{"compound": "ordered Mg0.75Cd0.25Te", "space_group": "#215", "system": "B_i center, an ordered alloy", "method": "HSE06 hybrid DFT", "minimum B–Te interatomic distance in charge state +3 [Å]": 2.32, "minimum B–Cd interatomic distance in charge state +1 [Å]": 2.17, "minimum B–Te interatomic distance in charge state 0 [Å]": 2.12, "minimum B–Cd interatomic distance in charge state -1 [Å]": 2.22}